Calculated properties

crystal	space group	case	method	result
BiGeSe4	C2/c, no. 15	-	r2SCAN+rVV10	E_form -0.28 eV/atom
Cs3AgO	Pm-3m	(210) surface	r2SCAN	specific surface energy 0.16 J/m²